Calculated properties

α-cristobalite SiO2(101) with 4.9 single silanols per nm², reaction O-H* + SiMe2Cl2 → O-SiMe2Cl* + HCl (first ligand exchange), 1.63 nm² cell / HSE06-D3(BJ)//r²SCAN+rVV10 with a CCSD(T) cluster correction (remark: not checked against measurements) / adsorption energy prior to reaction (negative values indicate binding) -0.61 eV / reaction energy after byproduct desorption, relative to the separated reactants -0.54 eV / E(adsorbed products before desorption) − E(separated reactants) -0.73 eV / ΔE_des (gaseous product) 0.19 eV
CuCl(110), ligand transfer Cl* + Hacnac → acnac* + HCl (acnac = 4-iminopent-2-en-2-olate), which hands acnac to a top Cu atom (originally bonded to 3 Cl), 1.60 nm² cell / rev-vdW-DF2//r²SCAN+rVV10 (remark: not checked against measurements; other bonds change too; the whole slab distorted, so it may not be the real surface) / pre-reaction adsorption energy, negative for a bound state -0.96 eV
otherwise Cl-terminated Ge(001)-(2×1), reaction GeCl2(g) → GeCl2* (addition to dangling bonds; the Ge atom bridges the two sites) at the two atoms of one dimer (bare Ge and bare Ge), 2.56 nm² cell / HSE06-D3(BJ)//r²SCAN+rVV10 with a ωB97M-V cluster correction (remark: not checked against measurements; one of the step's bonds has already formed) / adsorption energy prior to reaction, negative for binding -0.52 eV
Si(100)-(2×1), with one H on each dimer atom, etch step (*Si)2(*SiH)SiH + HCl(g) → (*Si)(*SiH)SiHCl + *SiH (HCl breaking the Si-Si back bond; doped with P; P in place of a subsurface Si, two bonds from the site), 1.18 nm² cell / HSE06-D3(BJ)//r²SCAN+rVV10 (remark: not checked against measurements; a state is metallic, and so sensitive to the k-mesh; its electronic state is in doubt) / pre-reaction adsorption energy (negative = favorable) -0.24 eV / ΔEr for the best of the sites examined (separated reactants to product) -0.18 eV